Calculated properties

At the hybrid DFT (HSE06) level, MgMn2O4 (magnesium manganese(III) oxide) in #74 shows a calculated least direct gap of 1.94 eV.